Compound & Symmetry & Case & Method & Calculated band gap E$_{g}$ [eV] \\
\hline
Se$_{7}$TeW$_{4}$ & Pm & +1.6% (001) biaxial strain, out-of-plane dimension fixed & r2SCAN+D3(BJ) & 0.86 \\
B5P3N2 & R3m & - & GGA-PBEsol & 0.40 \\